- C3Cr2Nb (space group No. 164): SevenNet-0 (machine-learned potential) elastic stiffness constant C44 103.1 GPa, Poisson's ratio from the Hill-averaged bulk and shear moduli 0.383, isotropic aggregate VP 7.742 km s⁻¹, polycrystalline transverse sound velocity 3.377 km s⁻¹, θD^el 537.4 K
- Ag2AlCo (space group No. 156): EAM (force field) elastic stiffness constant C44 30.33 GPa, Poisson's ratio from the Hill-averaged bulk and shear moduli 0.347, isotropic aggregate VP 4.535 km s⁻¹, polycrystalline transverse sound velocity 2.196 km s⁻¹, θD^el 294.6 K
- InLi3SrTe4 (space group No. 215): PBE elastic stiffness constant C44 7.01 GPa, Poisson's ratio from the Hill-averaged bulk and shear moduli 0.363, isotropic aggregate VP 3.091 km s⁻¹, polycrystalline transverse sound velocity 1.432 km s⁻¹, θD^el 147.6 K
- CCr2N (space group No. 123): SevenNet-l3i5 (machine-learned potential) (remark: not the ground state) elastic stiffness constant C44 31.35 GPa
- Ba2F3Hf2P3 (space group No. 187): PET-MAD-S 1.6 (machine-learned potential) elastic stiffness constant C44 6.70 GPa
- O9Pb3Ti2Zr (space group No. 164): SevenNet-l3i5 (machine-learned potential) elastic stiffness constant C44 64.30 GPa, Poisson's ratio from the Hill-averaged bulk and shear moduli 0.245, isotropic aggregate VP 5.104 km s⁻¹, polycrystalline transverse sound velocity 2.968 km s⁻¹, θD^el 411.7 K
- Cd3HgSe6Zn2 (space group No. 156): Stillinger-Weber (force field) elastic stiffness constant C44 23.00 GPa, Poisson's ratio from the Hill-averaged bulk and shear moduli 0.293, isotropic aggregate VP 3.943 km s⁻¹, polycrystalline transverse sound velocity 2.135 km s⁻¹, θD^el 239.6 K
- NSiV2 (space group No. 123): PET-OMat-S (machine-learned potential) (remark: not the ground state) elastic stiffness constant C44 31.95 GPa, Poisson's ratio from the Hill-averaged bulk and shear moduli 0.336, isotropic aggregate VP 7.372 km s⁻¹, polycrystalline transverse sound velocity 3.666 km s⁻¹, θD^el 537.2 K
- MoFeP2 (space group P-3m1): MACE-MPA-0 (machine-learned potential) elastic stiffness constant C44 190.0 GPa, Poisson's ratio from the Hill-averaged bulk and shear moduli 0.299, isotropic aggregate VP 7.155 km s⁻¹, polycrystalline transverse sound velocity 3.834 km s⁻¹, θD^el 544.5 K
- Ga2N3Y (space group No. 164): PET-MAD-S 1.6+D3(BJ) (machine-learned potential) elastic stiffness constant C44 97.79 GPa, Poisson's ratio from the Hill-averaged bulk and shear moduli 0.296, isotropic aggregate VP 7.159 km s⁻¹, polycrystalline transverse sound velocity 3.852 km s⁻¹, θD^el 576.9 K
- fcc palladium: PBEsol elastic stiffness constant C44 77.35 GPa, Poisson's ratio from the Hill-averaged bulk and shear moduli 0.379, isotropic aggregate VP 4.754 km s⁻¹, polycrystalline transverse sound velocity 2.098 km s⁻¹, θD^el 288.8 K; vs measured: C44 = 72 GPa (cubic, single crystal, 298 K, adiabatic), Poisson's ratio = 0.39 (fcc), longitudinal speed of sound = 4.68 km/s, transverse speed of sound = 1900 m/s (fcc), Debye temperature = 274 K (low-temperature value)
- Mg3SSe2 (space group No. 119): MACE-MPA-0 (machine-learned potential) elastic stiffness constant C44 26.56 GPa, Poisson's ratio from the Hill-averaged bulk and shear moduli 0.340, isotropic aggregate VP 5.173 km s⁻¹, polycrystalline transverse sound velocity 2.546 km s⁻¹, θD^el 287.9 K
- MoN6Nb5 (space group No. 187): MACE-MPA-0 (machine-learned potential) elastic stiffness constant C44 138.4 GPa, Poisson's ratio from the Hill-averaged bulk and shear moduli 0.312, isotropic aggregate VP 8.827 km s⁻¹, polycrystalline transverse sound velocity 4.613 km s⁻¹, θD^el 696.0 K
- SrGe2 (strontium digermanide) (space group No. 139): optB88-vdW elastic stiffness constant C44 -5.94 GPa
- Ga2SSe (space group No. 187): PET-OMat-S+D3(BJ) (machine-learned potential) elastic stiffness constant C44 8.97 GPa
- SnSiO4 (space group I-4): MACE-MPA-0+D3(BJ) (machine-learned potential) elastic stiffness constant C44 15.98 GPa, Poisson's ratio from the Hill-averaged bulk and shear moduli 0.242, isotropic aggregate VP 3.710 km s⁻¹, polycrystalline transverse sound velocity 2.165 km s⁻¹, θD^el 274.0 K